DFT results

Mg2Ag3In3 (P-6m2), +1.2% biaxial strain parallel to (0001) / PBE / cell volume per atom: 21.1 A^3/atom
Pb3HfTi2O9 (Cm) / SevenNet-l3i5+D3(BJ) (machine-learned potential) / cell volume per atom: 13.2 A^3/atom
Sn4SiGe5 (Imm2) / r²SCAN / a-axis length: 4.246 Å / length of lattice vector b: 4.251 Å / lattice parameter c: 30.20 Å / D_calc: 5.276 g/cc / average distance from each atom to its closest neighbor: 2.568 Å / d_min(Sn–first shell): 2.603 Å
KFe2As2 (I4/mmm), -4.5% [110] uniaxial strain / PBE / mean strain normal to the load axis: 1.504 %
W3Si (P42/nbc) / r²SCAN / formation energy per atom: -0.05 eV/atom
RbNaCO3 (P3m1) / HSE06@PBE / theoretical bandgap energy: 4.72 eV
YSc2InN4 (P2/m) / PBEsol / cell volume per atom: 12.3 A^3/atom
L12-ordered Fe3Pt, -1.2% biaxial strain parallel to (001) / WC / density of states within about 0.2 eV of the Fermi energy: 1.090 states/eV per atom / average electron speed at the Fermi level: 3.234 10⁵ m/s / spin polarization near the Fermi level: -49.83 % / maximum atom-resolved spin moment: 2.697 Bohr magnetons [experimental value: unstrained Fe3Pt (Cu3Au type, Pm-3m): ordered moment 2.7 μB (for Fe, 4.2 K, atomically ordered)]
CdSnPSb (R3m) / PET-OMat-S (machine-learned potential) / isotropic shear modulus μ (Hill approximation): 16.81 GPa / VRH Young's modulus: 43.79 GPa / C11: 76.29 GPa / C12: 29.06 GPa / C13: 16.23 GPa / C33: 61.34 GPa
PtMnSb (I-4m2) / PBE (remark: not the ground state) / D_calc: 10.11 g/cc / average distance from each atom to its closest neighbor: 2.707 Å / a-axis length: 4.448 Å / lattice parameter c: 6.172 Å / mean Pt-site bond distance (CN = 8): 2.707 Å [experimental value: PtMnSb (C1b, F-43m): density 10.38 g/cm³ (slowly cooled from 850 C, ordered)]
Nb (Fm-3m) / WC / electronic density of states at the Fermi level N(EF): 1.479 states/eV per atom / average electron speed at the Fermi level: 5.224 10⁵ m/s
W2SeTe3 (P-6m2), ordering with P3m1 symmetry, 0% of pairs unlike / LDA (remark: doubtful: it includes the strain energy of another functional's geometry) / formation energy per atom: -0.20 eV/atom
Ga3Al2P3Sb2 (R3m) / PBEsol (remark: doubtful) / density of states within about 0.2 eV of the Fermi energy: 0.030 states/eV per atom
CaLaInO4 (I4mm) / HSE06@PBE / theoretical direct gap Eg,dir: 5.117 eV
Bi4OSe5, two-dimensional structure / PBEsol / formation energy per atom: -0.45 eV/atom
BaGeF2I2 (R-3m) / rev-vdW-DF2 / CBM effective mass: 0.52 m_e